compound & space group & method & mean atomic volume [Å³/atom] \\
\hline
Cr1 Fe1 N2 & I-42d & r2SCAN & 10.8 \\